* NaTiAlTaO6 (R3): DFT (r2SCAN) (remark: doubtful: it includes the strain energy of another functional's geometry) formation energy -2.88 eV per atom